PBEsol run on LiBa2AgP2 in P-6m2 finished: elastic constant C13 = 29.33 GPa, elastic constant C33 = 74.47 GPa, elastic constant C44 = 32.72 GPa, Poisson's ratio (Hill average) = 0.227, longitudinal speed of sound in a polycrystal = 4.375 km/s, transverse speed of sound in a polycrystal = 2.600 km/s
HSE06 run on monoclinic SnCu2Te3 in Cm, No. 8 finished: density of states within about 0.4 eV of the Fermi level = 0.049 states/eV per atom